Simulation summary

Within r²SCAN+rVV10, La4AsPSe2 (space group P2/m) (remark: metallic, and in good metals electrons carry most of the heat) is found to have a Pugh's ratio B/G of 1.77, a longitudinal elastic wave velocity (vl) of 4.68 km s⁻¹, a sound velocity vT (shear mode) of 2.66 km s⁻¹, an average sound speed v_avg of 2.95 km s⁻¹, a characteristic Debye temperature Θ of 288 K and a minimum lattice thermal conductivity κ_min of 0.60 W/mK.

Within r2SCAN meta-GGA, GdTi6Sn4 (space group R-3m) (remark: metallic, and in good metals electrons carry most of the heat) is found to have a Pugh's ratio B/G of 1.80, a longitudinal elastic wave velocity (vl) of 5.07 km s⁻¹, a sound velocity vT (shear mode) of 2.86 km s⁻¹, an average sound speed v_avg of 3.18 km s⁻¹, a characteristic Debye temperature Θ of 347 K and a minimum lattice thermal conductivity κ_min of 0.81 W/mK.

Ge2B2O5 (space group P1) was studied in r2SCAN meta-GGA, where its Pugh's ratio B/G equals 1.55, its longitudinal elastic wave velocity (vl) equals 4.95 km s⁻¹, its sound velocity vT (shear mode) equals 2.91 km s⁻¹, its average sound speed v_avg equals 3.23 km s⁻¹, its characteristic Debye temperature Θ equals 417 K and its minimum lattice thermal conductivity κ_min equals 1.1 W/mK.

CoTaGe (space group F-43m) was studied in r2SCAN meta-GGA, where its Pugh's ratio B/G equals 1.79, its longitudinal elastic wave velocity (vl) equals 5.61 km s⁻¹, its sound velocity vT (shear mode) equals 3.17 km s⁻¹, its average sound speed v_avg equals 3.53 km s⁻¹, its characteristic Debye temperature Θ equals 425 K and its minimum lattice thermal conductivity κ_min equals 1.1 W/mK.

Fe2Hf3Si3 (space group Cmcm) was studied in r2SCAN meta-GGA (remark: metallic, and in good metals electrons carry most of the heat), where its Pugh's ratio B/G equals 1.58, its longitudinal elastic wave velocity (vl) equals 5.44 km s⁻¹, its sound velocity vT (shear mode) equals 3.19 km s⁻¹, its average sound speed v_avg equals 3.53 km s⁻¹, its characteristic Debye temperature Θ equals 423 K and its minimum lattice thermal conductivity κ_min equals 1.1 W/mK.

Within r2SCAN meta-GGA, Ag3CuLa4 (space group P4/mmm) (remark: metallic, and in good metals electrons carry most of the heat) is found to have a Pugh's ratio B/G of 2.92, a longitudinal elastic wave velocity (vl) of 3.30 km s⁻¹, a sound velocity vT (shear mode) of 1.60 km s⁻¹, an average sound speed v_avg of 1.80 km s⁻¹, a characteristic Debye temperature Θ of 179 K and a minimum lattice thermal conductivity κ_min of 0.40 W/mK.

PtSr2Ge3 (space group Pmm2) was studied in r2SCAN meta-GGA (remark: metallic, and in good metals electrons carry most of the heat), where its Pugh's ratio B/G equals 1.80, its longitudinal elastic wave velocity (vl) equals 4.02 km s⁻¹, its sound velocity vT (shear mode) equals 2.27 km s⁻¹, its average sound speed v_avg equals 2.53 km s⁻¹, its characteristic Debye temperature Θ equals 258 K and its minimum lattice thermal conductivity κ_min equals 0.56 W/mK.

Within r2SCAN meta-GGA, ordered SrMg0.5Zn1.5Sn2 (space group P-4m2) (remark: metallic, and in good metals electrons carry most of the heat) is found to have a Pugh's ratio B/G of 1.81, a longitudinal elastic wave velocity (vl) of 3.91 km s⁻¹, a sound velocity vT (shear mode) of 2.20 km s⁻¹, an average sound speed v_avg of 2.45 km s⁻¹, a characteristic Debye temperature Θ of 249 K and a minimum lattice thermal conductivity κ_min of 0.54 W/mK.

Within r2SCAN meta-GGA, Pd5Ge (space group C2/m) (remark: metallic, and in good metals electrons carry most of the heat) is found to have a Pugh's ratio B/G of 4.33, a longitudinal elastic wave velocity (vl) of 4.46 km s⁻¹, a sound velocity vT (shear mode) of 1.88 km s⁻¹, an average sound speed v_avg of 2.12 km s⁻¹, a characteristic Debye temperature Θ of 257 K and a minimum lattice thermal conductivity κ_min of 0.75 W/mK.

Within r²SCAN+rVV10, ordered SrTe0.5S0.5 (space group R-3m) is found to have a Pugh's ratio B/G of 1.54, a longitudinal elastic wave velocity (vl) of 4.34 km s⁻¹, a sound velocity vT (shear mode) of 2.56 km s⁻¹, an average sound speed v_avg of 2.83 km s⁻¹, a characteristic Debye temperature Θ of 266 K and a minimum lattice thermal conductivity κ_min of 0.52 W/mK.

CuRu4Sc5 (space group P4/mmm) was studied in r2SCAN meta-GGA (remark: metallic, and in good metals electrons carry most of the heat), where its Pugh's ratio B/G equals 2.35, its longitudinal elastic wave velocity (vl) equals 5.50 km s⁻¹, its sound velocity vT (shear mode) equals 2.86 km s⁻¹, its average sound speed v_avg equals 3.20 km s⁻¹, its characteristic Debye temperature Θ equals 375 K and its minimum lattice thermal conductivity κ_min equals 0.97 W/mK.

Within r2SCAN meta-GGA, Cr2Fe5SiB2 (space group P4/mbm) (remark: metallic, and in good metals electrons carry most of the heat) is found to have a Pugh's ratio B/G of 1.27, a longitudinal elastic wave velocity (vl) of 7.27 km s⁻¹, a sound velocity vT (shear mode) of 4.51 km s⁻¹, an average sound speed v_avg of 4.97 km s⁻¹, a characteristic Debye temperature Θ of 689 K and a minimum lattice thermal conductivity κ_min of 2.0 W/mK.